At the ωB97X-D3(BJ) level, gaseous RuO2I (name: iododioxoruthenium) shows a Ru-O distance (center to ligand) of 1.642 Å, a Ru-I distance of 2.490 Å, a I-Ru-O angle of 115 degrees and a O-Ru-O angle of 131 degrees.

According to harmonic transition-state theory on optB88-vdW//rev-vdW-DF2, Cl–H bond scission in adsorbed HCl to give adatoms on nitrogen-precovered Rh(111) (6.0 N atoms/nm²) (supercell area of 1.01 nm²) (remark: the same calculation in rev-vdW-DF2 missed its lab check on clean surfaces' barriers; the layer has a lower arrangement that the search missed; the layer rearranges into a lower form than its reference) has a log10 of the forward rate constant in s⁻¹ (200 °C) of 12.9, a log10 of the forward rate constant in s⁻¹ (300 °C) of 12.9 and a log10 of the forward rate constant in s⁻¹ (400 °C) of 12.9.

At the HSEsol level, hydrogen at an interstitial site in cuprite (copper(I) oxide) (lowest-energy configuration for each charge state) (remark: not checked against measurements) shows a relaxation volume (charge 0) of 2.1 Å³.

At the a mean-field microkinetic model on rev-vdW-DF2 (worse than guessing on published processes) level, the thermal ALD cycle Mo(CO)6 → purge → SiH2Cl2 → purge for Mo3Si on the Si-terminated (110) surface of Mo3Si (doses: 10 Pa for 2 s then 100 Pa for 10 s, with 5 s purges) (remark: this model missed its lab check; growth from the precursor alone may be false; the model has no sink for the precursor's carbon, so any that stays limits growth; no growth of Mo3Si; that may be false, as this functional puts deposition too far uphill) shows a net Mo growth per cycle (400 °C) of 0.015 atoms/nm² and a net Si growth per cycle (400 °C) of 0.031 atoms/nm².

According to ωB97M-V/SMD//B3LYP-D4 with no outer waters and a literature proton hydration energy, the aqueous equilibrium C6H6O ⇌ C6H5O⁻ + H⁺ (ligand, in any protonation state: phenolate) (remark: this method missed its lab check; the method's mean absolute error on like measurements is 3.0 log units) has a pKa at 25 °C of 14.5 and a standard Gibbs energy of reaction at 25 °C of 82.8 kJ/mol.

At the rev-vdW-DF2 with spin-orbit coupling level, 6-layer MoS2 with AbA BcB AbA BcB AbA BcB stacking (atomic planes listed from the bottom, A/B/C for anions and a/b/c for cations) (remark: not checked against measurements) shows a share of the valence band maximum on layer 6 from the bottom of 3 %, a conduction band minimum relative to the vacuum above (at 0.56 of the way from Γ to K) of -4.644 eV, a share of the conduction band minimum on layer 1 from the bottom of 6 %, a share of the conduction band minimum on layer 2 from the bottom of 15 %, a share of the conduction band minimum on layer 3 from the bottom of 30 % and a share of the conduction band minimum on layer 4 from the bottom of 23 %.

According to B3LYP-D4/C-PCM, the GaSb model cluster Ga(OH)2(H2O)-SbH2 at the first transition state of its gallium–antimony bond cleavage by HBr in aqueous medium (3 further explicit waters, etchant at 1 mol/L, its parts already together, direct path with no adduct; at this point: H transfer) has a Ga-Sb distance (bond to the leaving group) of 2.621 Å and a magnitude of the imaginary frequency of 572 cm-1.

According to rev-vdW-DF2, Al(CH3)2Br on the Al-terminated (110) surface of Al3Ti (remark: an adsorbate has partly split; some starts fell apart, so it may be short-lived) has a zero-point energy change on adsorption of 0 eV, a net Bader charge on the adsorbate of -0.74 e, a work function change on adsorption (one adsorbate per 1.4 nm²) of 0.26 eV and a highest harmonic wavenumber of the adsorbate of 2989 cm-1.

At the HSE06 on r2SCAN geometries level, a Zn atom (bonded to 4 O; 3.25 Å from the defect) at an O vacancy holding one H (charge +1; as H on metal; the missing O was bonded to 2 In and 1 Ga; nearest metals Ga at 1.8 Å, In at 2.3 Å, In at 2.7 Å, Zn at 3.2 Å and In at 3.5 Å) in amorphous InGaZnO4 of low density (4.75 g/cm³) (remark: such values missed their lab check; a learned potential made the glass) shows a quadrupole coupling C_Q of ⁶⁷Zn of 14.5 MHz.

At the r2SCAN on r2SCAN+rVV10 geometries level, a C atom (in C9H24HfN3; bonded to 3 H and N; one of 3 alike) of the adsorbed product of the step Hf(NEtMe)4 → Hf(NEtMe)3* + NEtMe* on bare, unpassivated (-111) surface of the monoclinic polymorph of ZrO2 (coverage 0.75 × 10¹⁴ cm⁻²) (remark: the product may have lower forms) shows a Bader charge of C (ground state) of 0.38 e, a Bader charge of C (with the core hole, counting its charge) of -0.79 e, an adsorbate's gain of Bader electrons with the core hole (which overstates the charge transfer) of 0.19 and a range of the initial-state C 1s shifts over the like atoms (highest less lowest) of 0.19 eV.

At the DFT-PBEsol level, polar orthorhombic (Pca21) ZrO2 with Ce on 6.25% of the cation sites ((001) film at 0% biaxial strain, one quasi-random Zr30Ce2O64 cell, single domain, axis 1 the long one and 3 along the polarization as counted from fluorite) (remark: not checked against measurements) shows a piezoelectric constant d33,f of a clamped film (along its normal) of -4.64 pm/V.

At the ωB97M-V//ωB97X-D3(BJ) level, the reaction YH2(NH2)(g) → YH(NH2)(g) + H(g) (remark: not checked against measurements) shows a bond dissociation energy at 0 K of 3.15 eV.

According to ωB97M-V/SMD//B3LYP-D4, the first transition state in the aqueous cleavage of the Si-N bond of Si(NH2)2-NH in the ring Si(NH2)2NH(SiH2NH)2 (a cluster model of silicon nitride) by H3PO4 (3 further explicit waters, etchant at 1 mol/L, associative path; at this point: Si-O forms) has a Si-N Wiberg bond order (bond to the leaving group) of 0.78, an intrinsic atomic orbital charge on the central Si of 1.73 e, an intrinsic atomic orbital charge on the leaving N of -1.20 e and a Si-O Wiberg bond order (forming bond) of 0.15.

According to LAK on r2SCAN geometries, an In atom (neighbours O at 2.15, 2.16, 2.17 and 2.17 Å; nearest metal In at 3.24 Å; 1.95 Å from the defect) with the most spin in its sphere at an O vacancy (charge +1; the missing O was bonded to 3 In; nearest metals In at 2.0 Å, In at 2.2 Å, In at 2.3 Å, In at 3.1 Å and In at 3.6 Å) in amorphous multicomponent oxide with In, Ga and Zn cations in a mole ratio of 10:1:1 (remark: not checked against measurements; a learned potential made the glass; it may ionize in a larger cell; the isotropic part lacks core polarization; this form is never the stable one in HSE06) has an isotropic ¹¹⁵In hyperfine coupling of 2506 MHz, a principal ¹¹⁵In hyperfine value (smallest in size) of 2427 MHz, a principal ¹¹⁵In hyperfine value (middle in size) of 2432 MHz and a principal ¹¹⁵In hyperfine value (largest in size) of 2659 MHz.

At the ωB97M-V/SMD//B3LYP-D4 level, Si–Cl bond cleavage in Si(OH)3-Cl by HF2⁻ in aqueous solution (1 M etchant, 3 more waters treated explicitly, associative channel) (remark: this method missed its lab check) shows a Gibbs energy barrier at 25 °C (largest rise from the reactants or any minimum reached first) of 25.4 kJ/mol, a log10 of the Eyring rate per bond in s⁻¹ (25 °C, 1 mol/L of etchant) of 8.3 and a log10 of the second-order Eyring rate constant per bond in L mol⁻¹ s⁻¹ (25 °C, dilute limit) of 8.3.

At the rev-vdW-DF2 level, adsorbed CN on Mo(321) with preadsorbed C at 9.0 atoms/nm² (supercell area of 1.11 nm²) (remark: the surface itself rearranges; the layer rearranges into a higher form than its reference, and a lower one may exist; the search may have missed a lower arrangement of the layer; may include a further rebuilding of the surface) shows a net Bader charge on the adsorbate of -1.09 e, a work function change on adsorption of 0.26 eV and a highest harmonic wavenumber of the adsorbate of 1512 cm-1.

At the DFT-r2SCAN level, a Ga atom (bonded to 5 O; 3.59 Å from the defect) at an O vacancy (charge +2; the missing O was bonded to 1 In, 1 Ga and 1 Zn; nearest metals Zn at 2.0 Å, Ga at 2.5 Å, In at 2.5 Å, Zn at 3.2 Å and Ga at 3.6 Å) in amorphous multicomponent oxide with In, Ga and Zn cations in a mole ratio of 4:2:3 (remark: not checked against measurements; a learned potential made the glass; without the cell's charged background, about 0.2 eV higher per unit of positive charge; with the core hole its sign may differ) shows an initial-state Ga 1s binding-energy shift (relative to its element's mean in the defect-free film) of 0.58 eV and an initial-state Ga 1s binding-energy shift (relative to the same atom without the defect) of 0.32 eV.

According to PBE0-D3(BJ)//ωB97X-D3(BJ), dissociative electron attachment to gas-phase NSi2H6 yielding H⁻ and SiH3NSiH2 (parent molecule: disilylaminyl radical) (remark: not checked against measurements) has a thermochemical threshold energy at 0 K of 1.20 eV.

According to HSE06 (relaxed in HSE06), N on O's site in amorphous In-Ga-Zn oxide (In:Ga:Zn = 3:2:1) (at an O site originally bonded to Ga at 1.89 Å, Zn at 1.94 Å, In at 2.18 Å, In at 2.49 Å) (remark: a learned potential made the glass; not checked against measurements, and a related check on crystals missed; the RPA puts such levels lower in energy; one site in one model) has a transition level below conduction band (+1/-1) of 0.99 eV.

According to PBE0-D3(BJ)//ωB97X-D3(BJ), the gas-phase ion-pair formation e⁻ + Ni(OMe)2 → Ni(OMe)⁻ + OCH3⁺ (rearranged) + e⁻ (remark: not checked against measurements; a ground state's spin is unsure) has a thermochemical threshold energy at 0 K of 9.83 eV.

At the ωB97M-V//PBE0-D3(BJ) level, gaseous YBr2 shows a ground-state spin multiplicity of 2.

At the DFT (LDA) level, monoclinic P21/c ZrO2 co-doped with Gd (3.12%) and Ta (3.12%) on the cation sublattice (unstressed, disorder represented by a single Zr30GdTaO64 quasirandom cell) shows a mean static permittivity (at fixed strain) of 19.7, a lowest principal static permittivity (at fixed strain) of 16.0, a middle principal static permittivity (at fixed strain) of 20.6 and a highest principal static permittivity (at fixed strain) of 22.6.

At the DFT-HSE06 level, As on Si's site next to interstitial Cl in diamond cubic Si [Fd-3m] (in its lowest form at each charge) (remark: it may have changed its form) shows a change in formation energy at -2% biaxial strain in the (001) plane in the most favourable orientation (charge 0) of 282 meV.

At the scalar-relativistic LDA level, an isolated pair of neutral Ge and Ba atoms (lowest electronic state found, head-on collision, by centre-of-mass energy) (remark: not checked against measurements) shows a distance of closest approach (at 1 eV) of 2.045 Å, a distance of closest approach (at 3 eV) of 1.928 Å, a distance of closest approach (at 10 eV) of 1.719 Å, a distance of closest approach (at 30 eV) of 1.473 Å, a distance of closest approach (at 100 eV) of 1.171 Å and a distance of closest approach (at 300 eV) of 0.908 Å.

At the optB88-vdW//r2SCAN+rVV10 level, the reaction [C2H3N3]* + Mo(CO)6 → [C2H3N3]Mo(CO)5* + CO at a full inhibitor layer of 1,2,4-triazole (bound by triazole → C2H3N3*; 2.7 per nm²) on bare W(110) slab (surface cell area 1.48 nm²) (remark: not checked against measurements) shows a reaction energy (from the separated reactants to the adsorbed products) of -1.75 eV and a reaction energy (from the separated reactants to the separated products) of -0.17 eV.

According to ωB97M-V/SMD//B3LYP-D4 with no outer waters, aqueous [Mg(OH)(H2O)5]⁺ (octahedral, singlet) has a HOMO energy of -9.908 eV, a LUMO energy (may be a diffuse state) of 0.461 eV, a continuum solvation energy of -359.2 kJ/mol and a dipole moment (about the center of mass) of 7.98 D.

At the ωB97M-V//ωB97X-D3(BJ) level, the gas-phase dissociation Ga(allyl)Me → GaMe + allyl (remark: not checked against measurements) shows a bond dissociation energy at 0 K of 0.73 eV.

At the DFT-HSE06 level, oxygen-site sulfur in α-quartz silica (charge +1, spin 1/2, about C1 symmetry, nucleus: Si with 3 O at 1.58 to 1.59 Å and 1 S at 2.17 Å, 2.17 Å from the atom with the most spin, mean of 2 alike) (remark: the isotropic part lacks core polarization) shows a principal ²⁹Si hyperfine value (smallest in size) of 19.8 MHz, a principal ²⁹Si hyperfine value (middle in size) of 19.9 MHz and a principal ²⁹Si hyperfine value (largest in size) of 21.3 MHz.

According to CCSD(T)//ωB97X-D3(BJ), the gas-phase dissociative electron attachment e⁻ + Sn(iPr) → Sn + iPr⁻ (remark: not checked against measurements; an atom's spin-orbit lowering may be too small) has a thermochemical threshold energy at 0 K of 2.11 eV.

At the LAK on r2SCAN geometries level, an In atom (bonded to 6 O; 3.99 Å from the defect) at an O vacancy holding one H (charge +1; as H on metal; the missing O was bonded to 2 In and 1 Ga; nearest metals In at 2.0 Å, In at 2.2 Å, Ga at 2.9 Å, In at 3.3 Å and In at 3.9 Å) in amorphous multicomponent oxide with In, Ga and Zn cations in a mole ratio of 4:1:1 (remark: such values missed their lab check, which had only other elements; a learned potential made the glass; includes a lasting rearrangement of the glass) shows a quadrupole coupling C_Q of ¹¹⁵In of 121 MHz.

At the rev-vdW-DF2 level, Si2H6* dissociation into SiH3SiH2* and H* on Si-terminated C54 TiSi2(111) with 8.8 Si adatoms per nm² (supercell area of 1.36 nm²) shows a Si-H distance in the transition state (breaking bond) of 1.79 Å, a magnitude of the transition state's imaginary frequency (rigid slab) of 378 cm-1, a net Bader charge on the adsorbate in the transition state of -0.24 e and a zero-point correction to the forward barrier of -0.09 eV.

At the r2SCAN ΔSCF on r2SCAN+rVV10 geometries level, an S atom (bonded to H and C, and to Hf of the surface; donating an H bond to O) of intact adsorbed PhSH on hydroxylated monoclinic HfO2(-111), with 2.3 terminal OH and 2.3 bridging OH per nm² (coverage 0.76 per nm²) (remark: its lab check passed, but had no case like this) shows a core-level S 2p3/2 binding energy (from the vacuum level of the adsorbate-free surface, calibrated to one measured line) of 168.32 eV.